Crystal  Symmetry  Case  Method  Remark  Result
bare anatase TiO2(101)  -  ordered monolayer of the thiol C11H25NS (R-SH → RS* + H*, R = 11-aminoundecyl, H* on a surface anion), 3.45 molecules per nm², 2 per cell  BEEF-vdW on rev-vdW-DF2 geometries  this kind of calculation missed its lab check; such changes were mostly too negative; protons moved, so the layer isn't quite the equation's product  change in work function on coating (the step in the vacuum level, with no band bending) -0.52 eV
Ir(cod)Cp/purge/HCOOH/purge cycle for thermal ALD of Ir on Ir(211)  -  doses: 10 Pa for 2 s then 100 Pa for 10 s, with 5 s purges, cod: 1,5-cyclooctadiene  a mean-field microkinetic model on r2SCAN+rVV10//rev-vdW-DF2 (worse than guessing on published processes)  this model missed its lab check; every site acts as a step edge in the model; the precursor already loosens a ligand as it lands; the model has no sink for the precursor's carbon, so any that stays limits growth; self-limited growth, with solid C favoured  net Ir growth per cycle (400 °C) 0.74 atoms/nm²
beta-silicon nitride  P6$_{3}$/m  Nb$_\text{Si}$, charge 0, spin 1/2, about Cs symmetry, nucleus: Si with 4 N at 1.69 to 1.74 Å, 3.03 Å from the atom with the most spin, mean of 2 alike  DD-PBE0 on HSE06 geometries  -  net spin on the atom (in its Voronoi cell) 0.009 electrons
amorphous Ga-Zn oxide (Ga:Zn = 1:5)  -  O atom (bonded to 2 Ga and 1 Zn at 1.86 to 2.06 Å), defect-free, quenched sample 7  HSE06 on r2SCAN geometries  such values missed their lab check; a learned potential made the glass  quadrupole coupling C_Q of ¹⁷O 4.90 MHz